{"formula": "EuPd3B", "sg": "Pm-3m", "xc": "LDA (VWN)", "magnetic moment per atom [Bohr magnetons per atom]": 1.34}